NaCl-type thallium bromide, (001) slab, 10.2 Å thin film
functional: optB88-vdW
ionization energy: 5.65 eV

cobalt platinum nickel silicide (CoPtNi<sub>2</sub>Si<sub>4</sub>) (P2<sub>1</sub>/m), (100) slab, 7.7 Å thin film
functional: r²SCAN+rVV10
near-Fermi-level density of states (DOS, window half-width ≈ 0.2 eV): 0.402 states/eV per atom

Na<sub>3</sub>SbSeS<sub>3</sub> (R3m), Mo on the Sb site, 1-in-4 replacement
functional: r2SCAN
cell length a: 10.02 Å
lattice parameter c: 6.565 Å
average distance from the dopant site to its 4 nearest neighbors: 2.278 Å
volume change per atom: -1.107 %

rock salt cadmium sulfide (Fm-3m), (110) slab, 17.2 Å thin film
functional: PBE
WF: 5.04 eV
observed: CdS (P63mc): work function = 5.01 eV

orthorhombic magnesium silicon nitride (Pna2<sub>1</sub>), S on the N site (site 1 of 2), 1-in-16 replacement
functional: MACE-MPA-0 (machine-learned potential)
substitution energy: 1.96 eV

SnZrSrBaO<sub>6</sub> (I4/mmm)
functional: WC
remark: doubtful: it includes the strain energy of another functional's geometry
Ba<sub>2</sub>ZrSnO<sub>6</sub>–Sr<sub>2</sub>ZrSnO<sub>6</sub> mixing energy (P4/mmm endmembers as reference): 2.334 meV per atom

magnesium iridium oxide (MgIr<sub>2</sub>O<sub>4</sub>) (Fd-3m)
functional: PBEsol
cell length a: 8.659 Å

Sn<sub>2</sub>Si<sub>6</sub>GeC<sub>7</sub> (Imm2)
functional: MACE-MPA-0 (machine-learned potential)
cell volume per atom: 13.2 Å³/atom

tungsten molybdenum silicide (W<sub>2</sub>MoSi<sub>6</sub>) (C2/m), neutral missing Si atom (next to 2 Mo, 5 Si and 3 W), supercell of 27 atoms
functional: r2SCAN
near-Fermi-level density of states (DOS, window half-width ≈ 0.4 eV): 0.333 states/eV per atom

SnGe<sub>4</sub>Si (P3m1), (11-20) slab, hydrogen-terminated film, 6.2 Å thick
functional: rev-vdW-DF2
computed direct band gap: 1.419 eV

intermetallic TaWMo (Fmm2)
functional: PBEsol
near-Fermi-level density of states (DOS, window half-width ≈ 0.2 eV): 0.471 states/eV per atom
Fermi velocity averaged over the Fermi surface: 7.754 10⁵ m/s

W<sub>4</sub>Se<sub>7</sub>S, Sb on the W site (next to 6 Se) in a sheet, 25% Sb doping
functional: PBEsol
computed highest occupied to lowest unoccupied eigenvalue gap: 0.000 eV

HfZr3Ga2 (Fmm2)
functional: PET-OMAD-S (machine-learned potential)
formation energy from the elements: -0.49 eV/atom

TaN (P-62m), (10-10) surface, 12.0 Å film
functional: AM05
near-Fermi-level density of states (DOS, window half-width ≈ 0.2 eV): 0.339 states/eV per atom

Ti2Ga, (10-10) film, about 8 Å thick, with Sn for the outermost Ga
functional: r2SCAN
remark: doubtful
WF: 4.31 eV

copper tin oxide (CuSnO<sub>2</sub>) (P4mm), 2D sheet, 1-layer-thick film
functional: PBEsol+D3
near-Fermi-level density of states (DOS, window half-width ≈ 0.2 eV): 0.259 states/eV per atom

NiAl (C2/m), (100) surface, 21.4 Å film
functional: SevenNet-0 (machine-learned potential)
surface energy σ: 1.88 J/m^2

lonsdaleite (carbon) (P6<sub>3</sub>/mmc), (0001) slab, hydrogen-terminated film, 10.4 Å thick
functional: PBE+D3(BJ)
ionization energy: 3.28 eV

rutile vanadium dioxide (P4<sub>2</sub>/mnm), (100) slab, 6.9 Å thin film
functional: PBEsol
WF: 5.66 eV
observed: VO2 (P21/c): work function = 4.81 eV

scandium aluminum nitride (Sc<sub>3</sub>AlN<sub>4</sub>) (R-3m), Pb on the Sc site (site 1 of 2), 1-in-12 replacement
functional: r²SCAN+SOC
remark: doubtful: it includes the strain energy of another functional's geometry
substitution energy: 8.24 eV

intermetallic AgCu<sub>2</sub>Sn (Pmn2<sub>1</sub>), In on the Sn site, 1-in-8 replacement
functional: r2SCAN
substitution energy: -0.25 eV

intermetallic Cu<sub>3</sub>Sn (P6<sub>3</sub>/mmc), (0001) slab, 10.8 Å thin film
functional: PBE
WF: 4.54 eV

intermetallic CoPdNi (I4mm), (100) slab, 3.9 Å thin film
functional: PBE
WF: 4.48 eV

Nb<sub>2</sub>Ta<sub>3</sub>Si<sub>3</sub>C<sub>2</sub> (Imm2)
functional: PBEsol
density: 9.710 g cm⁻³
average nearest-neighbor distance: 2.328 Å
cell length a: 3.138 Å
cell parameter along the b axis: 4.849 Å
lattice parameter c: 18.81 Å
average bond length from C to its 6 closest atoms: 2.273 Å